amorphous indium gallium zinc oxide with an atomic ratio of In:Ga:Zn = 2:1:2, O atom (of those within 4 Å) whose 1s level changes most at an O vacancy (charge +2) / HSE06 on r2SCAN geometries (remark: such values missed their lab check; a learned potential made the glass; some sites include a lasting rearrangement of the glass) / ¹⁷O C_Q magnitude (mean of 16 sites): 4.14 MHz / lower end of the range of ¹⁷O C_Q magnitudes across 16 sites: 1.72 MHz / maximum magnitude of the ¹⁷O quadrupolar coupling constant C_Q over 16 sites: 6.45 MHz / standard deviation (1σ) of the magnitude of the ¹⁷O quadrupolar coupling constant C_Q over 16 sites: 1.46 MHz
originally adsorbate-free amorphous Al2O3 following an uptake of 5.4 HF per nm², 1.11 nm² surface cell / RPBE//r2SCAN+rVV10 (remark: a rebuilt layer, which a real surface needn't reach; one patch of a glass that a learned potential made; the slab may be too thin) / ΔV_vac relative to the unmodified surface, referenced to the bulk-like potential in the slab interior: -0.86 eV
reaction Ir(MeCp)(chd)* → Ir(chd)* + (MeCp)* on Ir(111), chd: 1,3-cyclohexadiene / harmonic transition-state theory on r2SCAN+rVV10//rev-vdW-DF2 (remark: the same calculation in rev-vdW-DF2 missed its lab check on barriers; the path may rise further; only an estimate, as no saddle converged) / log₁₀ of the forward rate constant k_f (s⁻¹) at 200 °C: 10.5 / log₁₀ of the forward rate constant k_f (s⁻¹) at 300 °C: 10.8 / log₁₀ of the forward rate constant k_f (s⁻¹) at 400 °C: 11.0 / log10 k_b (s⁻¹ per site, unit coverages) at 300 °C: -16.7 / log10 of the reactive sticking coefficient at 300 °C: 0.0
Ne + P system (two neutral atoms in free space), in the lowest electronic state located / scalar-relativistic r2SCAN / energy of the HOMO with the atoms 1.4 Å apart: -4.04 eV / energy of the HOMO with the atoms 1.5 Å apart: -4.17 eV / energy of the HOMO with the atoms 1.6 Å apart: -4.28 eV / energy of the HOMO with the atoms 1.8 Å apart: -4.29 eV / energy of the HOMO with the atoms 2 Å apart: -5.09 eV / energy of the HOMO with the atoms 2.2 Å apart: -5.68 eV